Calculated properties

compound & symmetry & system & method & remark & result & observed \\
\hline
AlInSe₃ & R3m & - & a fit to the RPA's screening (on r2SCAN's bands) & - & inverse screening length 1.20 Å⁻¹ & - \\
Cu₄Mn₅Ni₆Sb₅ & I4̄ & - & r2SCAN & - & E_form -0.08 eV atom⁻¹ & - \\
Co(NH2)2 & Ibam & - & r2SCAN+rVV10 & - & density 2.51 g/cc; energy above the convex hull of competing phases 103 meV per atom; crystal binding energy relative to isolated atoms 3.60 eV atom⁻¹ & - \\
1T-rhodium ditelluride & - & - & r2SCAN+rVV10 & - & E_form -0.44 eV atom⁻¹ & - \\
GaLaNi₄ & Cmmm & - & r2SCAN+rVV10 & - & calculated Eg 0.00 eV & - \\
antifluorite dipotassium sulfide & - & - & PBE & - & density 1.76 g/cc; energy above the convex hull of competing phases -184 meV per atom; crystal binding energy relative to isolated atoms 2.68 eV atom⁻¹ & density 1.74 g/cm³ (cubic, 298 K), cohesive energy 2.89 eV per atom (heats of formation) \\
NaAgTe & P63/mmc & - & r2SCAN & - & average volume per atom 26.4 Å³/atom & - \\
Ge₂O₆Ti & Pbcn & - & r2SCAN & - & density 5.62 g/cc; energy above the convex hull of competing phases 30 meV per atom; crystal binding energy relative to isolated atoms 5.57 eV atom⁻¹ & - \\
BiF₆Lu & P312 & - & HSE06 & - & calculated direct band gap 6.90 eV; density 5.59 g/cc; energy above the convex hull of competing phases 50 meV per atom & - \\
Mn₂Na₃O₆Sb & C2/m & - & r2SCAN+U & - & density 4.68 g/cc; energy above the convex hull of competing phases -34 meV per atom & - \\
calcium chloride fluoride & Pnma & - & PBE & - & density 2.04 g/cc; crystal binding energy relative to isolated atoms 4.64 eV atom⁻¹ & - \\
MnN₅V₄ & Cmcm & - & r2SCAN & - & maximum atomic magnetic moment μ_max 3.15 μB; saturation magnetic polarisation Js 0.00 T; spin polarization ratio at the Fermi energy (absolute value) 0.0 %; energy gain of the FM state over the most stable alternative spin configuration -107 meV per magnetic atom & - \\
AuCu₄Gd & F4̄3m & - & r2SCAN & - & average volume per atom 14.9 Å³/atom & - \\
CsSb2F7 & Fmm2 & - & r2SCAN & - & E_form -2.61 eV atom⁻¹ & - \\
potassium tetrafluoromanganate(III) & P1̄ & - & r2SCAN+rVV10 & the magnetic order is undecided & maximum atomic magnetic moment μ_max 3.19 μB; saturation magnetic polarisation Js 0.00 T; energy gain of the FM state over the most stable alternative spin configuration 0.0 meV per magnetic atom & KMnF4 (phase not stated): ordered moment 3.06 μB (for Mn, 1.6 K, neutron powder diffraction) \\
CaCu5-type Co₅Y & - & transition: Curie & PBE force theorem & - & Curie–Weiss temperature from the magnetic force theorem 1288 K; spin-wave bandwidth (magnetic force theorem) 651 meV; Dsw (magnetic force theorem) 663 meV Å² & - \\
Cs2PtC2 & P-3m1 & - & PBE & - & density 5.35 g/cc; energy above the convex hull of competing phases -36 meV per atom; crystal binding energy relative to isolated atoms 4.62 eV atom⁻¹ & - \\
CsF₄Fe & P6̄2m & - & r2SCAN & - & density 4.18 g/cc; energy above the convex hull of competing phases -11 meV per atom; crystal binding energy relative to isolated atoms 4.31 eV atom⁻¹ & - \\
c-Zr3N4 & I-43d & compare: structure & LDA against the same structure & - & relative energy ΔE_LDA with respect to the trial's reported lower-energy structure -13 meV per atom & - \\
orthorhombic silicon disulfide & - & - & r2SCAN & - & E_form -0.76 eV atom⁻¹ & formation enthalpy -250.6 kJ/mol, or -0.8658 eV/atom (298 K) \\
Ca3LaSbTe3 & P4/mmm & - & HSE06 under pressure (with r2SCAN's cells and pressures) & - & volume deformation potential aV of the smallest direct HSE06 gap 3.32 eV & - \\
HfMoO₇Te & P1̄ & - & DD-r2SCANH with spin-orbit coupling & - & calculated Eg 6.15 eV & - \\
Mn₂N₃Si & Cc & - & r2SCAN & - & average volume per atom 10.7 Å³/atom & - \\
Eu₂Ir₅P₂ & R3̄m & - & r2SCAN & - & density 14.39 g/cc; energy above the convex hull of competing phases 79 meV per atom; crystal binding energy relative to isolated atoms 5.93 eV atom⁻¹; density of states at the Fermi level 0.86 per eV per atom & - \\